| formula | space group | functional | bulk modulus [GPa] |
|---|---|---|---|
| Sn2GeSiO8 | I-4 | MACE-MPA-0+D3(BJ) (machine-learned potential) | 210 |